First-principles data

Q: What does r2SCAN meta-GGA give for a Hf atom occupying a Co lattice site in Mn$_2$CoGe [F$\bar{4}$3m] (1 out of 8)?
A: The maximum atom-resolved spin moment is 3.721 μB.

When ZnSiP2 (I-42d) is measured, the band gap is 2.07 eV (chalcopyrite).
Task: estimate the evGW@r²SCAN result for chalcopyrite-type zinc silicon diphosphide.
Answer: computed band gap 2.09 eV

Q: What does r2SCAN meta-GGA give for a neutral Hg vacancy (site 1 of 3) in CdHg3ZnTe5 [Cm] (30-atom cell, from the pure elements) (remark: doubtful)?
A: The defect formation enthalpy ΔH$_f$ is 1.49 eV.

Task: estimate the r2SCAN meta-GGA result for TiPd$_4$Ni$_3$Ge$_4$ [P$\bar{4}$2m].
Answer: total magnetic moment per atom 0.05 μB per atom